Calculated properties

When antiperovskite Co3SnC in Pm-3m is calculated with r2SCAN, the minimum cobalt–carbon bond distance d_min is 1.91 angstrom and the minimum cobalt–tin bond distance d_min is 2.70 angstrom.

We ran r2SCAN+rVV10 on dicalcium nitride in R-3m, #166 (remark: metallic, and in good metals electrons carry most of the heat) and found that its charge-carrier thermal conductivity LσT at room temperature calculated with r²SCAN is 74 W/m·K, its Pugh's ductility index (B/G) is 2.30, its vl is 5.18 km/s, its sound velocity vT (shear mode) is 2.72 km/s, its average speed of sound is 3.04 km/s, its Debye temperature TD is 315 K and its minimal lattice thermal conductivity (k_min) is 0.72 W/m·K.

We ran r2SCAN on CrPd15Sb4 in P4/mmm, #123 and found that its formation energy per atom is -0.33 eV/atom.

We ran r2SCAN on Nb8Ru in I4/mmm and found that its reflectance at 450 nm is 60 %, its reflectance at 550 nm is 64 %, its reflectance at 633 nm is 64 % and its reflectance at 650 nm is 64 %.

We ran r2SCAN on MgCo3Si7 in R-3c and found that its magnitude of the Co quadrupole coupling constant is 30.8 MHz and its Co NQR frequency ν_NQR (highest line) is 6.53 MHz.

We ran r2SCAN+rVV10 on manganese bismuth selenide in C2/m, #12 and found that its stiffness matrix element C11 is 67.8 GPa, its stiffness matrix element C12 is 30.5 GPa, its stiffness matrix element C13 is 22.3 GPa, its stiffness matrix element C22 is 85.9 GPa, its stiffness matrix element C23 is 20.8 GPa and its stiffness matrix element C33 is 48.6 GPa.

We ran r2SCAN on Ti4InAlN2 in P-6m2, #187 and found that its ħω_p is 3.46 eV, its root mean square (RMS) electron velocity on the Fermi surface is 3.52 ×10⁵ m/s, its product of electrical resistivity ρ and carrier mean free path λ is 16.3 ×10⁻¹⁶ Ω m², its ħω_p,min is 2.78 eV, its largest intraband plasma frequency is 3.75 eV and its resistivity × MFP along the best axis is 15.0 ×10⁻¹⁶ Ω m².

We ran HSE06 on KTlCl4 in I4_1/a, #88 and found that its calculated band gap is 3.65 eV.

We ran r2SCAN on NbCuSi in P4/nmm, #129 and found that its bare conduction-electron plasma energy Ep is 2.47 eV, its lowest plasmon energy ħω_pl is 20.11 eV, its solar absorptance of an opaque sample is 45 %, its daylight transmittance of a 10 nm film is 23 %, its hyperbolic bandwidth is 0.00 eV and its average interband ε₂ between 800 and 2500 nm is 39.

We ran r2SCAN on Sr2Pd4Bi3As in P-4m2 and found that its minimum palladium–arsenic bond distance d_min is 2.68 angstrom, its minimum palladium–bismuth bond distance d_min is 2.68 angstrom and its minimum strontium–bismuth bond distance d_min is 3.57 angstrom.

When NiPt in Cmm2, #35 is calculated with r2SCAN, the ħω_p is 4.68 eV, the root mean square (RMS) electron velocity on the Fermi surface is 3.40 ×10⁵ m/s, the product of electrical resistivity ρ and carrier mean free path λ is 9.54 ×10⁻¹⁶ Ω m², the ħω_p,min is 4.19 eV, the largest intraband plasma frequency is 5.03 eV and the resistivity × MFP along the best axis is 8.34 ×10⁻¹⁶ Ω m².

When Y2Rh2In in C2/c is calculated with r2SCAN, the rigidity modulus is 30.7 GPa, the Young's modulus is 83.6 GPa, the lateral contraction ratio ν is 0.36, the mass per unit volume is 7.73 g/cm3, the inverse volume compressibility is 102 GPa and the Ranganathan–Ostoja-Starzewski anisotropy index is 0.33.